According to r2SCAN, NbCr2GaC2 (space group P63/mmc) has an energy of formation of -0.32 eV per atom.

At the r2SCAN+U level, the Fe8Zn3CaO16(101) surface (space group I-42d) (remark: may be polar) shows a surface energy of 1.39 J/m².

According to r2SCAN+DMFT at 600 K with a fixed double counting, paramagnetic, Pd5CoSi2 (space group P-4) has a paramagnet's gap by DMFT of 0.0 eV, a largest instantaneous local moment along one axis by DMFT of 1.68 μB and a paramagnet's largest lasting local moment along one axis by DMFT of 1.08 μB.

At the r2SCAN+U+rVV10 level, MnCs4Cl6 (space group P4/mnc) shows an energy of formation of -2.10 eV per atom.

At the r2SCAN+rVV10 level, Ru2BiO5 (space group P2_1/m) shows a calculated least direct gap of 0.46 eV.

At the r2SCAN level, the FeMn5Ge2(113) surface (space group P-4m2) shows a work function of 4.33 eV.

According to r2SCAN+rVV10, Sc2LiO2N (space group P-3m1) has a net moment of 0.00 μB per atom.

According to r2SCAN, BaHg2As2O8 (space group P2_1/c) has a bulk modulus of 38 GPa.

According to r2SCAN+rVV10, AsSe2 (space group C2) has a density of 4.86 g/cm³, an energy above competing phases of 23 meV/atom and a cohesive energy of 2.91 eV/atom.

According to r2SCAN+rVV10, NbSe (space group C2/m) has a density of 7.35 g/cm³, an energy above competing phases of 53 meV/atom, a cohesive energy of 5.60 eV/atom and a states at Fermi level of 0.41 per eV per atom.

At the r2SCAN level, Ca3Ru (space group P-3m1) shows an energy of formation of 0.04 eV per atom.

According to r2SCAN, Ga3ZnCo3 (space group Pnma) has a volume of 12.8 Å³ per atom.

At the r2SCAN level, the Ni4ScS2(201) surface (space group P4_2/mnm) (without spin polarization) shows a work function of 4.26 eV.

At the r2SCAN level, LiCoRuO4 (space group Imma) shows a largest atomic moment of 2.36 μB, a magnetisation of 0.16 T and a size of the spin polarisation at Fermi level of 44 %.

At the r2SCAN+rVV10 level, SnFe4Se3S2 (space group C2/c) shows a largest atomic moment of 3.11 μB, a magnetisation of 0.00 T and a lead of parallel spins over the best other order of -224 meV per magnetic atom.

At the r2SCAN level, PtZn3O5 (space group P6_3/mmc) shows a volume of 11.6 Å³ per atom.